With r2SCAN+rVV10, we obtain for initially clean Ru(0001) after adsorption of 4.0 I atoms per nm² (0.76 nm² cell) (remark: this method missed its lab check on level shifts) a work function of 4.29 eV and a change in work function from the unmodified surface of -0.78 eV.
With PBEsol on rescaled r2SCAN geometries, we obtain for a free-standing 0.43 nm diameter [111] nanowire of tantalum carbide (TaC) (space group Fm-3m) (10 atoms per repeat, as Ta5C5) (remark: this method missed its lab check on elements' work functions; partly reconstructed from the ideal cut; run without spin, though it may be magnetic) a work function of 4.20 eV.